Computed values

- InGaAs (In content 93.75%)/InAlP (In content 81.25%) heterostructure, coherently strained to (001)-oriented AlAs$_{0.375}$Sb$_{0.625}$: HSE06 with spin–orbit coupling conduction band offset ΔE$_{c}$ (positive if lower in the first layer) 0.705 eV, valence band offset ΔE$_{v}$ (positive if lower in the second layer) 0.443 eV, computed bandgap of the first layer 0.334 eV, computed bandgap of the second layer 1.48 eV
- orthorhombic AlInN$_{2}$ (100) [wurtzite (11-20)] with a cubic sodium chloride (100) overlayer: r2SCAN+rVV10 with HSE06 band edges valence band offset ΔE$_{v}$ (positive if lower in the substrate) -3.15 eV, conduction band offset ΔE$_{c}$ (positive if lower in the substrate) 1.02 eV
- hexagonal titanium (0001) grown on cubic magnesium sulfide (100): r2SCAN+rVV10 shortest interatomic distance across the interface 2.61 angstrom, interface dipole 2.41 eV
- hexagonal InGaO$_{3}$ (11$\bar{2}$0) with an orthorhombic barium magnesium fluoride (010) overlayer: r2SCAN+rVV10 with HSE06 band edges valence band offset ΔE$_{v}$ (positive if lower in the substrate) -2.95 eV, conduction band offset ΔE$_{c}$ (positive if lower in the substrate) 3.21 eV
- PbZr$_{0.5}$Ti$_{0.5}$O$_{3}$/KTa$_{0.5}$Sb$_{0.5}$O$_{3}$ heterostructure, coherently strained to (001)-oriented YLuO$_{3}$: a dielectric-dependent hybrid with spin–orbit coupling (remark: this method failed a lab check: barrier for electrons) conduction band offset ΔE$_{c}$ (positive if lower in the first layer) 0.0438 eV
- Fm-3m CaO(100) on P21/c Ag2SiS3(001): r2SCAN+rVV10 with HSE06 band edges valence band offset ΔE$_{v}$ (positive if lower in the substrate) 0.0549 eV, conduction band offset ΔE$_{c}$ (positive if lower in the substrate) 2.86 eV
- rhombohedral gallium borate (10$\bar{1}$4) with a cubic rubidium bromide (100) overlayer: r2SCAN+rVV10 with HSE06 band edges valence band offset ΔE$_{v}$ (positive if lower in the substrate) 1.69 eV, conduction band offset ΔE$_{c}$ (positive if lower in the substrate) 0.746 eV
- InAsP (P content 50%)/In$_{0.3125}$Al$_{0.6875}$As$_{0.9375}$P$_{0.0625}$ heterostructure, coherently strained to (001)-oriented In$_{0.3125}$Al$_{0.6875}$As$_{0.9375}$P$_{0.0625}$: HSE06 with spin–orbit coupling conduction band offset ΔE$_{c}$ (positive if lower in the first layer) 0.801 eV, valence band offset ΔE$_{v}$ (positive if lower in the second layer) 0.287 eV, computed bandgap of the first layer 0.843 eV, computed bandgap of the second layer 1.93 eV